First-principles data

We ran r2SCAN-D4//PBE0-D3(BJ) on the gas-phase reaction InCl2(NMe2) → InCl(NMe2) + Cl (remark: not checked against measurements) and found that its BDE at 298 K is 353.8 kJ mol⁻¹.
We ran PBEsol on HSE06 geometries on the Mg_{Sn} defect in rutile SnO2 (P4_2/mnm, no. 136) (charge +1, spin 3/2, about Cs symmetry, nucleus: Sn with 6 O at 2.02 to 2.08 Å, 3.61 Å from the atom with the most spin, mean of 2 alike) (remark: a lower, rearranged state exists; the ground state is unsure; not a gapped ground state in this method) and found that its Voronoi atomic spin population ρ is -0.002 electrons.
When the Σ17 (410)[001] symmetric tilt grain boundary in fcc Ir is calculated with r²SCAN, the largest interstitial void radius, measured to the nearest nucleus is 2.38 angstrom.
We ran r²SCAN on an O atom (bonded to 2 Ga and 1 Zn; to 3 Ga and 1 Zn without the defect; 2.08 Å from the defect) at an O vacancy holding two H (charge +2; as one H on metal and a hydroxyl; the missing O was bonded to 3 Ga; nearest metals Ga at 1.8 Å, Ga at 1.9 Å, Ga at 2.2 Å, Ga at 3.4 Å and Ga at 3.7 Å) in amorphous gallium zinc oxide with an atomic Ga:Zn ratio of 5:1 (remark: not checked against measurements; a learned potential made the glass; without the cell's charged background, about 0.2 eV higher per unit of positive charge; with the core hole its sign may differ) and found that its O 1s BE shift (initial state only) vs. mean O BE of the defect-free film is 0.33 eV and its defect-induced initial-state shift in the O 1s binding energy of the same atom is 0.43 eV.
When Ge–Ge bond oxidation by H2O2 in water (GeH(GeH3)(SiH3)-GeH3 cluster model of SiGe) (3 further explicit waters, etchant at 1 mol/L, one-step oxidation) is calculated with ωB97M-V/C-PCM//B3LYP-D4 (remark: this method missed its lab check; B3LYP-D4 and ωB97M-V disagree, so the saddle may be misplaced; probably too high, as this functional overestimates saddles with a long O-O bond; ωB97M-V's barriers for Ge and SiGe are far above those from measured etch rates), the activation free energy at 25 °C (largest rise from the reactants or any earlier minimum) is 185.8 kJ mol⁻¹ and the log10 of the per-bond transition state theory rate in s⁻¹ at 25 °C in 1 M etchant is -19.8.
When the methanol/Rh(111) adsorption system with a clean substrate surface (coverage 1.01 per nm², intact) is calculated with vdW-DF2 (remark: the same calculation in r2SCAN+rVV10 missed its lab check), the energy of adsorption, negative when adsorption is favorable is -0.52 eV.
We ran r2SCAN+rVV10 on a 3-atom Ta cluster on bare Si(100), with buckled dimers (p(2×2)) (lowest form found, unreacted with the surface) (remark: this method missed its lab check; may include a change of the surface itself; an atom lies within the surface; rests on an intact structure that is metastable against reacting with the surface; the flat form isn't level) and found that its energy gain per atom on clustering of isolated adatoms (positive if clustering is favourable) is 0.11 eV and its dissociation energy for loss of one atom as an isolated adatom is 0.72 eV.
When the I_{C} defect in 3C-SiC (charge +3, no free-carrier scattering, 1e20 defects/cm³) is calculated with HSE06 (partly with r2SCAN force constants) + T-matrix and Boltzmann transport (remark: the same calculation in r2SCAN missed its lab check on dopants that give free carriers; the defect's scattering is probably a little low; may not be converged in the phonon mesh; from a small supercell, whose images affect the defect strongly), the κ_L at 200 K is 217 W/m-K, the κ_L at 400 K is 145 W/m-K and the κ_L at 600 K is 110 W/m-K.
When CF4 on p(2×1)-O/W(110), 0.5 ML O in threefold hollows (coverage 0.88 per nm², intact) is calculated with vdW-DF2 (remark: not checked against measurements), the energy of adsorption, negative when adsorption is favorable is -0.20 eV.
When P63mc 4H-SiC with 1.56% substitution of Si by N (7.6×10²⁰ cm⁻³) (periodic array of neutral dopants, site beside 4 C (quasi-cubic), at the undoped r2SCAN lattice, site symmetry m, no spin-orbit coupling) is calculated with TASK on r2SCAN geometries (remark: not checked against measurements; another form is close in energy, and other methods may prefer it), the calculated mean energy of the second-lowest minority-spin impurity band in the gap (above the valence band edge) is 2.09 eV, the calculated bottom of the second-lowest minority-spin impurity band in the gap (above the valence band edge) is 1.85 eV, the calculated top of the second-lowest minority-spin impurity band in the gap (above the valence band edge) is 2.20 eV, the filling of the second-lowest minority-spin impurity band in the gap is 0.0 %, the share on N of the second-lowest minority-spin impurity band in the gap is 28 % and the 2nd-lowest minority-spin in-gap IB weight on N's neighbors is 32 %.
When the reaction CH2CC* → CHCC* + H* on Al/Co-terminated CoAl(110) is calculated with rev-vdW-DF2 (remark: not checked against measurements), the ΔE_rxn (species adsorbed separately) is 0.03 eV.
When an individual Mn atom on the (111) surface of Al is calculated with r2SCAN+rVV10, the d(ad–Al), shortest, most stable site is 2.63 angstrom, the elevation above the unadsorbed surface's outermost atom at the energetically lowest site is 2.02 angstrom, the unsigned Hirshfeld spin moment of the adatom in its ground-state adsorption site is 4.75 μB and the hcp-hollow energy minus fcc-hollow energy is -0.030 eV.